First-principles data

| formula | system | method | remark | result |
|---|---|---|---|---|
| amorphous indium gallium zinc oxide with an atomic ratio of In:Ga:Zn = 10:1:1 | O atom (bonded to 4 In; to 3 In without the defect; 3.27 Å from the defect) at an O vacancy (charge 0; the missing O was bonded to 2 In and 1 Ga; nearest metals In at 1.7 Å, Ga at 1.8 Å, In at 2.6 Å, Zn at 3.7 Å and Ga at 3.8 Å) | LAK on r2SCAN geometries | such values missed their lab check; a learned potential made the glass | quadrupole coupling C_Q of ¹⁷O 5.27 MHz |
| amorphous indium gallium zinc oxide with an atomic ratio of In:Ga:Zn = 1:1:2 | O atom (bonded to 2 In, 1 Ga and 1 Zn; 3.91 Å from the defect) at an O vacancy with one H 2.4 Å away (charge -1; as H on metal; the missing O was bonded to 1 In, 1 Ga and 2 Zn; the metals nearest to the vacant site are Zn at 1.5 Å, Zn at 1.6 Å, In at 2.0 Å, Ga at 3.0 Å and Ga at 3.6 Å) | DFT-r2SCAN | such values missed their lab check; a learned potential made the glass; it may ionize in a larger cell; metals trap two of the electrons, and in HSE06 such forms are almost never as stable as charge +1; includes a lasting rearrangement of the glass | quadrupole coupling C_Q of ¹⁷O 2.25 MHz; field-gradient asymmetry η 0.76 |
| amorphous gallium-zinc oxide (1:2 Ga:Zn) | O atom (bonded to 1 Ga and 3 Zn at 1.88 to 2.04 Å), defect-free, quenched sample 6 | r2SCAN with semicore states | such values missed their lab check; a learned potential made the glass | quadrupole coupling C_Q of ¹⁷O -2.87 MHz |
| amorphous gallium-zinc oxide (1:1 Ga:Zn) | O atom (bonded to 1 Ga and 3 Zn; 3.63 Å from the defect) at an O vacancy holding one H (charge -1; as H on metal; the missing O was bonded to 2 Ga and 2 Zn; nearest metals Ga at 1.1 Å, Ga at 1.7 Å, Zn at 2.3 Å, Zn at 2.4 Å and Zn at 3.5 Å) | HSE06 on r2SCAN geometries | such values missed their lab check; a learned potential made the glass; metals trap two of the electrons; the sign means little, as η is near 1 | quadrupole coupling C_Q of ¹⁷O -2.48 MHz |
| amorphous indium-zinc oxide (1:3 In:Zn) | O atom (bonded to 1 In and 3 Zn; 3.05 Å from the defect) at interstitial H (charge -1; as a hydroxyl; nearest metals Zn at 2.3 Å, Zn at 2.5 Å, Zn at 2.7 Å, In at 2.7 Å and In at 2.7 Å) | LAK on r2SCAN geometries | such values missed their lab check; a learned potential made the glass; it may ionize in a larger cell; metals trap two of the electrons, and in HSE06 such forms are almost never as stable as charge +1 | quadrupole coupling C_Q of ¹⁷O 2.09 MHz |
| amorphous In-Ga-Zn oxide (In:Ga:Zn = 3:2:1) | O atom (neighbours Ga at 1.86 Å (which has 4 O), In at 2.14 Å (5 O), In at 2.17 Å (5 O); 2.06 Å from the defect) at an O vacancy (charge +2; the missing O was bonded to 3 In; nearest metals In at 2.0 Å, In at 2.3 Å, In at 2.4 Å, Ga at 3.1 Å and Ga at 3.4 Å) | DFT-r2SCAN | such values missed their lab check; a learned potential made the glass; the sign means little, as η is near 1 | quadrupole coupling C_Q of ¹⁷O -3.78 MHz; field-gradient asymmetry η 0.94 |
| amorphous gallium-zinc oxide (2:1 Ga:Zn) | O atom (bonded to 1 Ga and 3 Zn; 2.31 Å from the defect) at an O vacancy (charge +2; the missing O was bonded to 2 Ga and 1 Zn; nearest metals Ga at 2.1 Å, Zn at 2.1 Å, Ga at 2.5 Å, Zn at 2.8 Å and Ga at 3.1 Å) | HSE06 on r2SCAN geometries | such values missed their lab check; a learned potential made the glass; includes a lasting rearrangement of the glass | quadrupole coupling C_Q of ¹⁷O 4.03 MHz |
| amorphous indium-zinc oxide (1:2 In:Zn) | O atom (bonded to 1 In and 3 Zn; to 4 Zn without the defect; 2.81 Å from the defect) at an O vacancy holding one H (charge +1; as H on metal; the missing O was bonded to 2 In and 2 Zn; nearest metals Zn at 1.9 Å, In at 2.0 Å, Zn at 2.3 Å, In at 2.4 Å and Zn at 3.3 Å) | HSE06 on r2SCAN geometries | such values missed their lab check; a learned potential made the glass | quadrupole coupling C_Q of ¹⁷O -2.53 MHz |
| amorphous indium-gallium oxide (1:5 In:Ga) | O atom (bonded to 1 In and 2 Ga; 2.67 Å from the defect) at interstitial H (charge -1; as H on metal; nearest metals In at 1.8 Å, In at 2.0 Å, Ga at 2.8 Å, Ga at 2.8 Å and In at 3.2 Å) | LAK on r2SCAN geometries | such values missed their lab check; a learned potential made the glass; usually not the lowest form at this charge; includes a lasting rearrangement of the glass | quadrupole coupling C_Q of ¹⁷O 3.33 MHz |
| non-crystalline InGaZnO4 formed by cooling at 270 kelvin per picosecond | O atom (bonded to 1 In, 1 Ga and 2 Zn; 3.17 Å from the defect) at interstitial H (charge -1; as a hydroxyl; nearest metals In at 2.4 Å, In at 2.6 Å, Zn at 2.6 Å, Zn at 2.8 Å and Ga at 2.9 Å) | HSE06 on r2SCAN geometries | such values missed their lab check; a learned potential made the glass; it may ionize in a larger cell; metals trap two of the electrons, and in HSE06 such forms are almost never as stable as charge +1; includes a lasting rearrangement of the glass | quadrupole coupling C_Q of ¹⁷O -3.42 MHz |
| amorphous In-Ga-Zn oxide (In:Ga:Zn = 2:1:3) | O atom (bonded to 1 In and 3 Zn; 3.17 Å from the defect) at an O vacancy holding one H (charge +1; as H on metal; the missing O was bonded to 3 In and 1 Zn; nearest metals In at 2.0 Å, In at 2.1 Å, Zn at 2.5 Å, In at 2.6 Å and Zn at 3.2 Å) | LAK on r2SCAN geometries | such values missed their lab check; a learned potential made the glass | quadrupole coupling C_Q of ¹⁷O -2.56 MHz |
| amorphous indium gallium zinc oxide with an atomic ratio of In:Ga:Zn = 1:4:1 | O atom (bonded to 3 Ga; 3.66 Å from the defect) at interstitial H (charge +1; as a hydroxyl; nearest metals Ga at 2.4 Å, Ga at 2.4 Å, Ga at 2.8 Å, Zn at 2.9 Å and Ga at 3.0 Å) | DFT-r2SCAN | such values missed their lab check; a learned potential made the glass | quadrupole coupling C_Q of ¹⁷O 5.08 MHz; field-gradient asymmetry η 0.46 |
| amorphous In-Zn oxide (In:Zn = 1:1) | O atom (bonded to 3 In and 1 Zn; 3.27 Å from the defect) at an O vacancy holding one H (charge +1; as H on metal; the missing O was bonded to 1 In and 2 Zn; nearest metals Zn at 1.8 Å, Zn at 1.9 Å, In at 2.4 Å, In at 3.4 Å and Zn at 3.5 Å) | DFT-r2SCAN | such values missed their lab check; a learned potential made the glass | quadrupole coupling C_Q of ¹⁷O 2.59 MHz; field-gradient asymmetry η 0.80 |
| amorphous indium-gallium oxide (2:1 In:Ga) | O atom (bonded to 2 In and 1 Ga; 2.59 Å from the defect) at an O vacancy with one H 4.3 Å away (charge -1; as H on metal; the missing O was bonded to 2 In and 1 Ga; the metals nearest to the vacant site are In at 1.8 Å, In at 2.0 Å, In at 2.2 Å, In at 2.3 Å and In at 3.8 Å) | LAK on r2SCAN geometries | such values missed their lab check; a learned potential made the glass; it may ionize in a larger cell; metals trap two of the electrons, and in HSE06 such forms are almost never as stable as charge +1 | quadrupole coupling C_Q of ¹⁷O 4.68 MHz |
| amorphous In-Ga oxide (In:Ga = 3:1) | O atom (bonded to 4 In; 3.72 Å from the defect) at interstitial H (charge +1; as a hydroxyl; nearest metals In at 2.4 Å, In at 2.6 Å, Ga at 2.8 Å, In at 2.8 Å and In at 3.0 Å) | DFT-r2SCAN | such values missed their lab check; a learned potential made the glass; includes a lasting rearrangement of the glass; the sign means little, as η is near 1 | quadrupole coupling C_Q of ¹⁷O 1.81 MHz; field-gradient asymmetry η 0.97 |
| amorphous indium-zinc oxide (2:1 In:Zn) | O atom (bonded to 2 In and 2 Zn; to 3 In and 2 Zn without the defect; 3.63 Å from the defect) at an O vacancy holding one H (charge -1; as H on metal; the missing O was bonded to 3 In; nearest metals In at 1.8 Å, In at 2.1 Å, In at 2.7 Å, In at 3.5 Å and In at 3.6 Å) | LAK on r2SCAN geometries | such values missed their lab check; a learned potential made the glass; it may ionize in a larger cell; metals trap two of the electrons, and in HSE06 such forms are almost never as stable as charge +1; the sign means little, as η is near 1 | quadrupole coupling C_Q of ¹⁷O -1.90 MHz |